Relaxed structures from a DFT study of interstitial Co in InAl3As4 (P-43m)

They can include metastable forms and reference structures, such as a clean host or a free molecule. Learned potentials proposed many of the starting structures, and made any amorphous part.

A periodic cell (Al18As24CoIn6, charge +2, net moment 3 μB), relaxed in DD-RSH-CAM:
49
Lattice="-5.7807 -5.7807 5.7807 -5.7807 5.7807 5.7807 -5.7807 0 -11.5614" pbc="T T T"
As -7.301 -1.509 -10.034
As -7.338 1.503 -7.289
Al -8.683 -2.887 -5.862
In -5.695 0.094 -5.879
Al -8.702 2.885 -5.778
As -10.116 -4.328 -4.322
As -7.231 -1.452 -4.335
As -10.083 1.502 -4.291
Al -11.655 -2.887 -2.895
Co -8.663 -2.884 -2.89
Al -2.875 -0.001 -2.874
Al -8.676 0.081 -2.89
Al -11.566 2.886 -2.906
Al -5.785 2.887 -2.875
As -7.232 -4.332 -1.452
As -4.253 -1.499 -1.495
As -13.073 1.496 -1.537
As -7.266 1.501 -1.49
As -10.056 4.234 -1.501
As -10.115 -1.459 -1.45
In -5.759 -0.003 0.005
Al -8.643 2.886 0
Al -8.664 -2.887 0.084
In -11.642 0.092 0.092
As -10.055 -4.284 1.541
As -13.068 -1.542 1.497
As -7.265 -1.49 1.513
As -10.009 1.504 1.509
As -4.281 1.511 1.507
As -7.303 4.267 1.523
Al -5.784 -2.892 2.889
Al -14.454 -0.077 2.89
Al -8.647 -0.002 2.901
Al -2.92 -0.002 2.878
Al -11.476 2.893 2.892
Al -5.785 2.878 2.889
As -10.042 -1.515 4.25
As -7.296 -4.247 4.274
As -4.298 -1.494 4.266
As -7.288 1.512 4.274
In -5.874 5.682 5.68
Al -8.689 -2.895 5.786
In -5.803 -0.002 5.769
Al -8.658 2.888 5.777
In -11.463 -0.101 5.877
As -7.312 -1.495 7.271
As -10.049 1.532 7.289
Al -8.69 -0.001 8.655
As -10.041 -1.519 10.035

A periodic cell (Al18As24CoIn6, charge +1, net moment 2 μB), relaxed in DD-RSH-CAM with forces of up to 0.20 eV/Å left:
49
Lattice="-5.7807 -5.7807 5.7807 -5.7807 5.7807 5.7807 -5.7807 0 -11.5614" pbc="T T T"
In -5.778 -0.001 -11.541
As -7.289 -1.496 -10.035
Al -8.656 0.02 -8.643
As -10.052 -1.497 -7.282
As -7.275 1.506 -7.26
Al -8.675 -2.861 -5.752
In -11.544 0.004 -5.765
In -5.766 0.005 -5.756
Al -8.648 2.884 -5.765
As -10.064 -4.26 -4.27
As -13.072 -1.496 -4.257
As -7.286 -1.483 -4.257
As -10.056 1.521 -4.264
Al -11.567 -2.897 -2.862
Al -5.767 -2.857 -2.892
Al -8.677 0.012 -2.881
Al -2.889 0.002 -2.883
Al -11.541 2.919 -2.877
Al -5.789 2.892 -2.863
Al -14.376 0.074 -2.803
As -7.35 -4.197 -1.551
As -15.825 -1.501 -1.498
As -10.063 -1.492 -1.501
As -4.267 -1.494 -1.483
As -7.295 1.512 -1.496
As -10.039 4.287 -1.479
As -13.019 1.56 -1.443
Al -8.695 -2.855 0.029
In -11.54 0.002 0.034
In -5.792 0.017 0
Al -8.655 2.892 0.014
As -10.053 -4.261 1.532
As -13.061 -1.496 1.523
As -7.281 -1.491 1.523
As -10.041 1.52 1.531
As -4.275 1.525 1.52
As -7.25 4.281 1.522
Al -5.768 -2.879 2.892
Al -14.47 0.002 2.885
Al -8.678 0 2.911
Al -5.835 2.837 2.972
As -7.245 -4.3 4.252
As -10.058 -1.503 4.327
As -7.322 1.48 4.333
Al -8.604 -2.944 5.741
In -11.658 0.1 5.698
Al -8.678 2.902 5.812
Co -10.041 -1.494 7.317
As -10.053 1.473 7.302

A periodic cell (Al18As24CoIn6, charge -1), relaxed in DD-RSH-CAM with forces of up to 0.16 eV/Å left:
49
Lattice="-5.7807 -5.7807 5.7807 -5.7807 5.7807 5.7807 -5.7807 0 -11.5614" pbc="T T T"
Al -8.677 -0.067 -8.663
As -10.055 -1.51 -7.254
As -7.337 1.569 -7.322
As -10.104 4.314 -7.119
Al -8.664 -2.894 -5.772
In -5.816 0.045 -5.8
Al -8.675 2.92 -5.696
As -10.044 -4.273 -4.27
As -7.297 -1.484 -4.28
As -12.917 -1.442 -4.287
As -10.073 1.505 -4.254
As -13.057 4.272 -4.27
Al -11.489 -2.856 -2.88
Al -5.802 -2.885 -2.894
Al -8.686 0.019 -2.887
Al -2.918 0.056 -2.885
Al -11.582 2.886 -2.873
As -7.289 -4.258 -1.487
As -10.031 -1.48 -1.468
As -4.288 -1.48 -1.531
As -13.13 1.493 -1.547
As -7.327 1.574 -1.524
As -10.085 4.306 -1.516
In -5.866 -0.012 -0.077
Al -8.666 -2.89 0.018
In -11.594 0.045 -0.037
Al -8.709 2.936 0.007
As -10.09 -4.243 1.5
As -13.047 -1.461 1.525
As -7.307 -1.474 1.517
As -4.311 1.37 1.481
As -10.089 1.537 1.481
As -7.333 4.334 1.504
Al -5.775 2.995 2.837
Al -11.556 -2.854 2.894
Al -5.8 -2.835 2.894
Al -14.45 0.032 2.902
Al -8.682 0.056 2.871
As -10.05 -1.45 4.245
As -7.31 1.59 4.22
As -7.344 -4.199 4.278
In -5.775 0.098 5.678
In -5.883 -5.687 5.809
Al -8.72 -2.782 5.808
In -11.535 -0.004 5.809
Al -8.692 2.95 5.769
As -10.085 1.58 7.271
Co -9.117 -2.449 8.235
Al -8.77 -0.038 8.597

A periodic cell (Al18As24CoIn6, charge -1, net moment 2 μB), relaxed in DD-RSH-CAM:
49
Lattice="-5.7807 -5.7807 5.7807 -5.7807 5.7807 5.7807 -5.7807 0 -11.5614" pbc="T T T"
As -10.042 -1.516 -7.269
As -7.358 1.56 -7.34
As -10.113 4.342 -7.162
In -5.806 0.074 -5.818
Al -8.66 -2.884 -5.742
Al -8.665 2.909 -5.722
As -7.287 -1.452 -4.285
As -12.903 -1.395 -4.31
As -10.061 1.527 -4.258
As -13.061 4.273 -4.27
As -10.037 -4.252 -4.239
Al -11.515 -2.867 -2.864
Al -5.818 -2.882 -2.915
Al -8.676 0.041 -2.885
Al -2.923 0.024 -2.891
Al -11.558 2.89 -2.874
As -4.288 -1.503 -1.55
As -7.258 -4.264 -1.464
As -10.04 -1.471 -1.485
As -13.078 1.544 -1.489
As -7.32 1.554 -1.507
As -10.076 4.318 -1.518
In -5.894 -0.104 -0.101
Al -8.684 -2.882 -0.002
In -11.565 0.043 -0.007
Al -8.729 2.92 -0.009
As -4.379 1.374 1.447
As -10.084 -4.243 1.5
As -13.058 -1.46 1.515
As -7.331 -1.497 1.533
As -10.075 1.526 1.507
As -7.358 4.317 1.493
Al -2.944 -0.043 2.845
Al -11.586 -2.866 2.88
Al -5.786 -2.831 2.898
Al -14.427 0.047 2.921
Al -8.695 0.011 2.893
Al -5.873 2.945 2.861
As -7.316 -4.231 4.262
As -10.064 -1.491 4.256
As -7.349 1.559 4.263
In -5.72 0.131 5.656
In -5.863 -5.664 5.848
Al -8.669 -2.816 5.772
In -11.526 -0.043 5.824
Al -8.703 2.961 5.789
As -10.076 1.561 7.284
Co -9.151 -2.401 8.213
Al -8.664 0.084 8.636

A periodic cell (Al18As24CoIn6, charge -2, net moment 1 μB), relaxed in DD-RSH-CAM with forces of up to 0.11 eV/Å left:
49
Lattice="-5.7807 -5.7807 5.7807 -5.7807 5.7807 5.7807 -5.7807 0 -11.5614" pbc="T T T"
As -7.301 -1.491 -9.852
Al -8.654 0.06 -8.563
As -10.028 -1.486 -7.251
As -7.244 1.55 -7.218
Al -8.797 -2.967 -5.679
In -11.501 -0.04 -5.691
In -5.796 -0.032 -5.741
Al -8.621 2.916 -5.703
As -10.301 -4.468 -4.448
As -7.356 -1.522 -4.277
As -13.059 -1.468 -4.189
As -10.051 1.54 -4.215
Al -11.503 -2.953 -2.937
Al -5.878 -2.894 -2.867
Al -8.697 -0.027 -2.869
Al -5.801 2.904 -2.851
Al -14.409 0.045 -2.812
Al -2.825 0.156 -2.818
Al -11.562 2.901 -2.791
As -7.383 -4.286 -1.511
As -10.091 -1.511 -1.493
As -4.422 -1.508 -1.467
As -7.316 1.502 -1.509
As -10.05 4.293 -1.48
As -15.698 -1.487 -1.441
As -13.069 1.538 -1.407
Al -8.704 -2.881 0.014
In -11.564 -0.013 0.048
Al -8.68 2.894 -0.002
In -5.799 0.1 0.062
As -7.265 4.307 1.393
As -10.093 -4.26 1.53
As -7.302 -1.486 1.484
As -13.08 -1.462 1.586
As -10.06 1.533 1.56
As -4.266 1.536 1.573
Al -14.591 0.069 2.824
Al -5.785 -2.798 2.917
Al -8.687 -0.031 2.92
Al -5.725 2.962 2.986
Co -8.021 3.634 3.627
As -7.29 -4.055 4.339
As -10.096 -1.496 4.316
As -7.297 1.39 4.353
In -6.422 5.196 5.206
In -11.546 0.111 5.756
Al -8.692 -2.798 5.866
Al -8.649 2.911 5.943
As -10.084 1.513 7.373

A periodic cell (Al18As24CoIn6, charge -3), relaxed in DD-RSH-CAM with forces of up to 0.11 eV/Å left:
49
Lattice="-5.7807 -5.7807 5.7807 -5.7807 5.7807 5.7807 -5.7807 0 -11.5614" pbc="T T T"
As -7.293 -1.448 -9.801
Al -8.671 0.094 -8.558
As -10.056 -1.443 -7.243
As -7.232 1.549 -7.189
Al -8.813 -2.951 -5.701
In -5.763 -0.023 -5.714
Al -8.601 2.921 -5.684
As -10.291 -4.453 -4.44
As -7.367 -1.533 -4.29
As -13.052 -1.439 -4.193
As -10.091 1.537 -4.248
Al -11.517 -2.95 -2.934
Al -5.89 -2.925 -2.882
Al -8.707 -0.011 -2.893
Al -14.425 0.079 -2.839
Al -11.563 2.917 -2.79
Al -5.79 2.862 -2.842
Al -2.761 0.046 -2.711
As -4.386 -1.575 -1.559
As -7.373 -4.318 -1.497
As -10.085 -1.521 -1.499
As -7.303 1.45 -1.506
As -10.043 4.282 -1.478
As -15.636 -1.46 -1.419
As -13.074 1.553 -1.417
Al -8.708 -2.915 0.017
In -11.586 -0.014 0.031
In -5.711 0.01 0.015
Al -8.687 2.849 -0.02
As -7.304 -1.493 1.455
As -10.082 1.495 1.535
As -7.355 4.208 1.459
As -10.029 -4.31 1.589
As -13.059 -1.474 1.611
As -4.302 1.567 1.584
Al -14.582 0.075 2.839
Al -5.766 -2.781 2.898
Al -8.719 -0.084 2.901
Al -5.77 3.034 3.049
Co -7.875 3.733 3.74
As -7.393 1.437 4.23
As -10.139 -1.499 4.34
As -7.261 -4.012 4.356
In -6.422 5.178 5.202
In -5.844 0.048 5.77
Al -8.59 3.037 5.839
Al -8.692 -2.779 5.876
In -11.618 0.027 5.869
As -10.05 1.561 7.301

A periodic cell (Al18As24CoIn6, charge -3), relaxed in DD-RSH-CAM:
49
Lattice="-5.7807 -5.7807 5.7807 -5.7807 5.7807 5.7807 -5.7807 0 -11.5614" pbc="T T T"
As -7.316 -1.47 -9.818
Al -8.662 0.076 -8.539
As -10.044 -1.489 -7.251
As -7.245 1.554 -7.199
Al -8.809 -2.971 -5.698
In -11.52 -0.008 -5.711
In -5.794 -0.034 -5.729
Al -8.61 2.932 -5.697
As -10.296 -4.47 -4.45
As -7.375 -1.528 -4.292
As -13.048 -1.47 -4.198
As -10.057 1.556 -4.216
Al -11.512 -2.962 -2.938
Al -5.875 -2.865 -2.869
Al -8.7 -0.028 -2.876
Al -5.784 2.892 -2.85
Al -14.39 0.059 -2.821
Al -2.83 0.082 -2.792
Al -11.57 2.923 -2.794
As -7.376 -4.282 -1.529
As -10.088 -1.522 -1.502
As -4.462 -1.483 -1.471
As -7.328 1.508 -1.515
As -10.053 4.303 -1.482
As -15.662 -1.467 -1.435
As -13.054 1.54 -1.405
Al -8.705 -2.9 0.009
In -11.553 -0.02 0.049
Al -8.679 2.91 -0.01
In -5.814 0.105 0.074
As -7.264 4.285 1.395
As -10.069 -4.288 1.546
As -7.321 -1.498 1.472
As -13.066 -1.461 1.601
As -10.06 1.549 1.555
As -4.261 1.543 1.575
Al -14.585 0.07 2.823
Al -5.793 -2.806 2.905
Al -8.695 -0.04 2.898
Al -5.707 2.971 2.997
Co -7.974 3.622 3.685
As -7.291 -4.073 4.328
As -10.099 -1.497 4.314
As -7.308 1.365 4.308
In -6.405 5.18 5.232
In -11.561 0.102 5.757
Al -8.683 -2.805 5.856
Al -8.669 2.942 5.941
As -10.082 1.508 7.363

A periodic cell (Al18As24CoIn6, charge +3, net moment 2 μB), relaxed in DD-RSH-CAM:
49
Lattice="-5.7807 -5.7807 5.7807 -5.7807 5.7807 5.7807 -5.7807 0 -11.5614" pbc="T T T"
As -7.341 1.502 -7.295
Al -8.683 -2.894 -5.864
In -5.702 0.083 -5.883
Al -8.691 2.895 -5.785
As -10.114 -4.325 -4.324
As -7.228 -1.456 -4.331
As -10.076 1.527 -4.291
Al -11.66 -2.89 -2.905
Co -8.665 -2.879 -2.89
Al -2.882 -0.011 -2.881
Al -8.674 0.072 -2.891
Al -11.573 2.89 -2.905
Al -5.779 2.889 -2.879
As -7.234 -4.328 -1.451
As -10.118 -1.462 -1.454
As -4.251 -1.49 -1.482
As -13.064 1.499 -1.532
As -7.273 1.526 -1.49
As -10.06 4.24 -1.501
In -5.78 -0.014 -0.003
Al -8.652 2.895 0.007
Al -8.665 -2.894 0.086
In -11.638 0.084 0.095
As -10.065 -4.284 1.532
As -13.064 -1.534 1.499
As -7.265 -1.492 1.516
As -1.521 -1.509 1.52
As -10.006 1.503 1.517
As -4.278 1.521 1.506
As -7.295 4.275 1.523
Al -5.785 -2.902 2.891
Al -14.454 -0.082 2.89
Al -8.643 -0.023 2.912
Al -2.922 -0.02 2.868
Al -11.472 2.89 2.903
Al -5.782 2.882 2.89
As -7.307 -4.254 4.259
As -10.043 -1.515 4.257
As -4.298 -1.495 4.261
As -7.29 1.523 4.275
In -5.879 5.689 5.685
Al -8.681 -2.902 5.777
In -5.782 -0.015 5.777
Al -8.667 2.881 5.786
In -11.457 -0.093 5.871
As -7.314 -1.487 7.259
As -10.039 1.528 7.307
Al -8.682 -0.012 8.661
As -10.047 -1.51 10.038

A periodic cell (Al18As24CoIn6, net moment 1 μB), relaxed in DD-RSH-CAM:
49
Lattice="-5.7807 -5.7807 5.7807 -5.7807 5.7807 5.7807 -5.7807 0 -11.5614" pbc="T T T"
As -7.31 1.504 -7.293
In -5.687 0.087 -5.868
Al -8.67 -2.891 -5.799
Al -8.669 2.882 -5.77
As -10.139 -4.332 -4.348
As -7.239 -1.415 -4.348
As -10.071 1.512 -4.286
Co -8.626 -3.005 -2.963
Al -11.59 -2.903 -2.893
Al -5.818 -2.891 -2.878
Al -2.904 0 -2.872
Al -8.657 0.057 -2.902
Al -11.566 2.878 -2.893
Al -5.801 2.886 -2.883
As -15.811 -1.53 -1.53
As -10.088 -1.461 -1.49
As -4.296 -1.507 -1.507
As -13.074 1.507 -1.513
As -7.284 1.511 -1.479
As -10.039 4.258 -1.529
Al -8.664 -2.898 0.015
In -5.778 -0.009 0.009
Al -8.685 2.884 0.007
In -11.591 0.075 0.052
As -10.053 -4.258 1.526
As -13.063 -1.507 1.502
As -7.299 -1.488 1.512
As -1.532 -1.517 1.522
As -10.056 1.525 1.541
As -4.283 1.512 1.498
As -7.315 4.264 1.533
Al -5.794 -2.869 2.893
Al -14.432 0.011 2.898
Al -8.663 0.01 2.909
Al -2.916 0.005 2.88
Al -5.786 2.885 2.892
As -7.297 -4.265 4.271
As -10.032 -1.532 4.257
As -4.28 -1.501 4.274
As -7.289 1.516 4.288
As -12.995 1.425 4.389
In -5.861 5.671 5.686
Al -8.662 -2.884 5.794
In -5.784 0.002 5.77
Al -8.689 2.901 5.778
In -11.46 -0.123 5.878
As -7.286 -1.488 7.282
As -10.058 1.525 7.301
Al -8.677 0.008 8.659

A periodic cell (Al18As24CoIn6, charge +1, net moment 2 μB), relaxed in DD-RSH-CAM:
49
Lattice="-5.7807 -5.7807 5.7807 -5.7807 5.7807 5.7807 -5.7807 0 -11.5614" pbc="T T T"
Al -8.642 -0.021 -8.651
As -10.046 -1.523 -7.292
As -7.266 1.496 -7.274
Al -8.684 -2.921 -5.777
In -5.767 -0.026 -5.789
Al -8.654 2.896 -5.791
As -10.059 -4.303 -4.285
As -13.046 -1.511 -4.265
As -7.285 -1.523 -4.271
As -10.091 1.531 -4.322
As -4.302 1.456 -4.236
Al -8.735 0.048 -2.962
Al -11.547 -2.922 -2.906
Al -14.437 -0.011 -2.886
Al -2.884 -0.025 -2.879
Al -11.571 2.893 -2.891
Al -5.783 2.876 -2.877
As -7.276 -4.284 -1.503
As -15.824 -1.508 -1.506
As -10.041 -1.526 -1.512
Co -7.266 -1.516 -1.503
As -4.302 -1.529 -1.505
As -7.275 1.449 -1.505
As -13.06 1.5 -1.503
As -10.04 4.258 -1.513
In -11.569 -0.023 -0.014
Al -8.651 2.876 -0.016
Al -8.729 -2.97 0.057
In -5.668 0.079 0.096
As -13.055 -1.518 1.514
As -7.268 -1.525 1.467
As -10.011 1.453 1.461
As -7.284 4.267 1.495
As -4.206 1.561 1.569
Al -11.496 2.807 2.82
Al -5.763 -2.914 2.877
Al -14.454 -0.005 2.877
Al -8.652 -0.028 2.884
Al -5.789 2.904 2.911
As -7.28 -4.285 4.265
As -10.047 -1.52 4.271
As -7.292 1.494 4.267
Al -8.634 -2.88 5.771
In -11.535 -0.008 5.792
In -5.787 -0.023 5.756
Al -8.677 2.867 5.785
In -5.782 5.764 5.771
As -10.037 1.487 7.293
As -7.291 4.266 7.275

A periodic cell (Al18As24CoIn6, atomic moments summing to 1.1 μB), relaxed in r2SCAN with forces of up to 0.13 eV/Å left:
49
Lattice="-5.7807 -5.7807 5.7807 -5.7807 5.7807 5.7807 -5.7807 0 -11.5614" pbc="T T T"
Al -8.651 -0.066 -8.664
As -10.04 -1.545 -7.263
As -7.312 1.52 -7.305
As -10.078 4.256 -7.149
Al -8.65 -2.927 -5.768
In -5.781 0.005 -5.789
Al -8.646 2.878 -5.715
As -12.913 -1.483 -4.298
As -7.269 -1.52 -4.278
As -13.041 4.23 -4.272
As -10.022 -4.303 -4.245
As -10.04 1.468 -4.247
Al -11.509 -2.899 -2.867
Al -8.656 -0.032 -2.882
Al -2.9 -0.001 -2.887
Al -11.558 2.847 -2.873
As -7.276 -4.273 -1.502
As -10.025 -1.517 -1.469
As -4.266 -1.517 -1.508
As -13.09 1.456 -1.519
As -7.304 1.524 -1.515
As -10.069 4.26 -1.506
In -5.836 -0.031 -0.057
Al -8.653 -2.906 0.024
In -11.565 -0.008 -0.004
Al -8.684 2.895 0.008
As -10.061 -4.275 1.515
As -13.036 -1.507 1.534
As -7.278 -1.509 1.529
As -4.286 1.38 1.513
As -10.055 1.492 1.491
As -7.309 4.298 1.491
Al -5.764 2.952 2.833
Al -11.539 -2.886 2.907
Al -5.769 -2.904 2.9
Al -14.434 -0.024 2.919
Al -8.671 -0.002 2.894
Al -11.548 2.875 2.886
As -7.289 1.549 4.225
As -7.331 -4.245 4.275
As -10.039 -1.504 4.287
In -5.747 0.084 5.689
In -5.844 -5.713 5.812
Al -8.671 -2.848 5.833
In -11.554 -0.006 5.779
Al -8.67 2.872 5.785
As -10.059 1.496 7.287
Co -9.083 -2.493 8.277
Al -8.691 -0.061 8.631
